Computed values

Y4ScP5 [I4/m] | rSCAN | DOS within ~0.2 eV of EF 0.082 states/eV per atom
orthorhombic Na₂PtS₂ [Immm] | PET-OMAD-S+D3(BJ) (machine-learned potential) | formation energy per atom -0.9 eV per atom
orthorhombic ordered Sn₀.₂₅Ge₀.₅Si₀.₂₅O₂ [Cmmm], under uniaxial strain of +1.6% in the [010] direction | GGA-PBEsol | mh* (harmonic average over directions) 1.421 m_e | strain energy Es 2.868 meV per atom | uniaxial stress (+ tensile, − compressive) 6.277 GPa
tetragonal MnCoZn₂ [I4/mmm], P = 3 GPa | r²SCAN | total magnetic moment per atom 1.2 Bohr magnetons per atom